reaction SiN* → N* + Si* on Si-terminated MnP-type RhSi(011) (axes b < a < c) / RPBE//rev-vdW-DF2 / intrinsic activation energy of the surface step, from the adsorbed reactant 1.18 eV
amorphous In-Ga oxide (In:Ga = 3:1), O atom (bonded to 2 In and 1 Ga; 3.44 Å from the defect) at an O vacancy (charge 0; the missing O was bonded to 2 In and 1 Ga; nearest metals Ga at 1.6 Å, In at 2.2 Å, In at 2.6 Å, Ga at 3.0 Å and In at 3.6 Å) / DFT (r2SCAN) (remark: such values missed their lab check; a learned potential made the glass) / ¹⁷O quadrupolar coupling constant C_Q 5.36 MHz / asymmetry parameter of the nuclear quadrupole interaction 0.40
a-InGaZnO<sub>4</sub> (cooling rate 3 K/ps), O atom (bonded to 2 In and 2 Zn at 2.04 to 2.19 Å), pristine, quenched model 7 / r2SCAN with semicore states (remark: such values missed their lab check; a learned potential made the glass) / ¹⁷O quadrupolar coupling constant C_Q 1.27 MHz
one calcium atom on free-standing graphene with a single carbon vacancy whose 3 rim atoms are replaced by nitrogen / RPBE on r2SCAN+rVV10 geometries (remark: the same calculation in r2SCAN+rVV10 missed its lab check) / binding strength at the deepest site, measured from the isolated atom (positive if bound) 4.14 eV / penetration transition-state energy vs. free atom 0.62 eV / relative energy of the deepest site (zero: adatom on pristine sheet) -3.79 eV / energy change from an adatom on the pristine sheet to the transition state for crossing the sheet 0.97 eV
hydroxylated m-ZrO<sub>2</sub>(-111) with 4.5 bridging OH/nm², reaction O-H* + MoCl5 → O-MoCl4* + HCl at a full inhibitor layer of trimethoxy(propyl)silane (bound by Si(nPr)(OMe)3 + H* → SiC5H13O2* + CH4O; 2.3 per nm²), in-plane cell area 1.33 nm² / optB88-vdW//r2SCAN+rVV10 (remark: not checked against measurements; a product has no bond to the surface, and might desorb; a surface atom is drawn up, over an unknown barrier; other bonds change too) / energy of the adsorbed products relative to the separated reactants -0.80 eV / energy of the separated products relative to the separated reactants -0.10 eV
one Na atom on free-standing monolayer 1H-WS2 with two neighbouring empty S columns / HSE06+rVV10 on r2SCAN+rVV10 geometries (remark: not checked against measurements) / E<sub>b</sub> for penetration through the sheet, from the landing site 4.71 eV
hydroxylated (0001) surface of wurtzite-type ZnO, bearing 5.6 bridging OH groups per square nanometre, reaction O-H* + SiMe3(NMe2) → O-SiMe3* + HNMe2 (first ligand exchange), in-plane supercell area 1.08 nm² / r2SCAN+rVV10 (remark: a more strongly bound state lies off this path; the polar slab has an unscreened field) / zero-point vibrational contribution to the activation energy out of the adsorbed precursor state -0.03 eV / ZPE contribution to the adsorption energy of the precursor state before reaction 0.02 eV
an isolated pair of neutral Sc and Nb atoms, lowest electronic state found, relative to the separate atoms / scalar-relativistic CCSD(T) (remark: not checked against measurements) / interatomic potential energy U(r) at r = 1.5 Å 9.210 eV / interatomic potential energy U(r) at r = 1.6 Å 4.501 eV / interatomic potential energy U(r) at r = 1.8 Å 0.109 eV